Simulation summary

With DFT-HSE06, we obtain for Si substituting for Al in θ-aluminum oxide (charge 0, spin 1/2, on the Al site with 4 O at a mean 1.77 Å, about C1 symmetry, nucleus: Al with 4 O at 1.77 to 1.83 Å, 2.56 Å from the atom with the most spin) (remark: this charge is never the stable one) a quadrupole coupling eQVzz/h of ²⁷Al of 5.90 MHz, a field-gradient asymmetry η of 0.64, a net spin on the atom (in its Voronoi cell) of 0.167 electrons, a net s spin on the atom (in its PAW sphere) of 0.016 electrons, a net p spin on the atom (in its PAW sphere) of 0.030 electrons and a net d spin on the atom (in its PAW sphere) of 0.018 electrons.

Calculations on O substituting for N next to Li substituting for Al in wurtzite aluminum nitride (charge 0, spin 1/2, about Cs symmetry, nucleus: Al with 4 N at 1.87 to 1.89 Å, 1.89 Å from the atom with the most spin) with DFT-HSE06 yield a quadrupole coupling eQVzz/h of ²⁷Al of 3.78 MHz, a field-gradient asymmetry η of 0.16, a net spin on the atom (in its Voronoi cell) of 0.000 electrons, a net s spin on the atom (in its PAW sphere) of -0.003 electrons, a net p spin on the atom (in its PAW sphere) of -0.005 electrons and a net d spin on the atom (in its PAW sphere) of 0.005 electrons.

With r2SCAN on HSE06 geometries, we obtain for a C vacancy defect next to Al substituting for Si in 3C-silicon carbide (F-43m, no. 216) (3C polytype, charge 0, spin 1/2, about Cs symmetry, nucleus: Al with 3 C at 1.96 to 1.97 Å, part of the defect, 3.1 Å from the atom with the most spin) a quadrupole coupling eQVzz/h of ²⁷Al of 21.5 MHz and a net spin on the atom (in its Voronoi cell) of 0.019 electrons.